DFT results

When SnGeI4 (P2/m, #10) is calculated with r2SCAN+rVV10 shifted to the HSE06 gap, the refractive index in the long-wavelength limit is 2.71, the clamped-ion dielectric permittivity ε(∞) is 7.35, the refractive index n (λ = 589 nm) is 3.03, the long-wavelength birefringence is 0.111, the birefringence Δn at 589 nm is 0.181 and the energy at which direct absorption first reaches 1 per micrometre is 2.63 eV.
When Cu3Cr(PO4)4 (Pm, #6) is calculated with r2SCAN shifted to the HSE06 gap, the refractive index in the long-wavelength limit is 2.38, the clamped-ion dielectric permittivity ε(∞) is 5.66, the refractive index n (λ = 589 nm) is 2.69, the long-wavelength birefringence is 0.827, the birefringence Δn at 589 nm is 1.126 and the energy at which direct absorption first reaches 1 per micrometre is 1.52 eV.
We ran r2SCAN shifted to the HSE06 gap on La2FeN3 (Immm) and found that its refractive index in the long-wavelength limit is 3.39, its clamped-ion dielectric permittivity ε(∞) is 11.5, its refractive index n (λ = 589 nm) is 4.26, its long-wavelength birefringence is 0.273, its birefringence Δn at 589 nm is 2.576 and its energy at which direct absorption first reaches 1 per micrometre is 1.21 eV.
We ran r2SCAN+rVV10 shifted to the HSE06 gap on SrHg2Br6 (C2/m, #12) and found that its refractive index in the long-wavelength limit is 2.05, its clamped-ion dielectric permittivity ε(∞) is 4.21, its refractive index n (λ = 589 nm) is 2.19, its long-wavelength birefringence is 0.213, its birefringence Δn at 589 nm is 0.286 and its energy at which direct absorption first reaches 1 per micrometre is 2.54 eV.